First-principles data

According to PBEsol on HSE06 geometries, an Au substitutional (Au$_{C}$) in diamond (carbon) (charge +2, spin 1/2, about C3v symmetry, nucleus: C with 3 C at 1.48 to 1.51 Å and 1 Au at 1.90 Å, 3.16 Å from the atom with the most spin, mean of 3 alike) has an isotropic ¹³C hyperfine coupling a of 2.32 MHz, an axial ¹³C hyperfine coupling b (A∥ = a + 2b) of 5.08 MHz and a net spin on the atom (in its Voronoi cell) of 0.041 electrons.
According to DFT-PBEsol, In2O3 (space group Ia-3) (bixbyite-type structure, in tension along [110], other stresses relaxed) (remark: the same calculation in r2SCAN missed its lab check; earlier instabilities weren't tested) has an ideal tensile strength (first peak of the true stress) of 15.7 GPa.
According to hybrid DFT (HSE06), N substituting for O near the a-Al$_2$O$_3$/a-In$_3$GaZn$_2$O$_8$ interface (6.9 Å into the amorphous In3GaZn2O8 from interface 1, at a site bonded to 1 Ga + 1 In + 2 Zn) (remark: one site in one model; a metastable level; the glass itself may hold the carrier; includes a wider rearrangement of the stack; not converged with the cell's size; this method missed its lab check; includes rebonding) has a vertical level above valence band of amorphous In3GaZn2O8 (charge +2 to +3) of 0.30 eV, a relaxation energy after the vertical transition (charge +2 to +3) of 1.55 eV and a mass-weighted displacement ΔQ between the charge states (+3/+2) of 9.7 amu^½ Å.
At the LAK on r2SCAN geometries level, an O atom (bonded to 1 Ga and 2 Zn; to 1 Ga and 3 Zn without the defect; 1.45 Å from the defect) at interstitial H (charge -1; as a hydroxyl; nearest metals Zn at 2.2 Å, Zn at 2.4 Å, Zn at 2.5 Å, Zn at 2.6 Å and Zn at 2.7 Å) in amorphous Ga-Zn-O with Ga:Zn = 1:2 (remark: such values missed their lab check; a learned potential made the glass; metals trap two of the electrons, and in HSE06 such forms are almost never as stable as charge +1; includes a lasting rearrangement of the glass) shows a quadrupole coupling C_Q of ¹⁷O of -3.73 MHz.